Within r²SCAN, Ti substituting for Si at the symmetric Σ3 [1-10] tilt grain boundary with (112) boundary plane in fluorite CoSi2 (Si-site substitution at the site of greatest compression, GB area per solute 1.04 nm²) (remark: not checked against measurements) is found to have an E_seg vs. substitutional solute in bulk CoSi2 (E_seg < 0: segregation favored) of -0.18 eV.